First-principles data

Q: What does DFT-LDA give for polar orthorhombic HfO2 (space group Pca2_1) with 6.25% of the cations replaced by La and 6.25% by Ta (Hf28La2Ta2O64 SQS (one configuration), (001) film strained biaxially by -2%, collective polarization reversal with role reversal of polar and spacer layers) (remark: not checked against measurements)?
A: The ferroelectric switching barrier is 54.5 meV per formula unit, the end-point energy difference of the switching path (final minus initial) at fixed dopant arrangement is -3.0 meV per formula unit and the ½ΔP on switching, c-axis component is 59.5 μC cm⁻².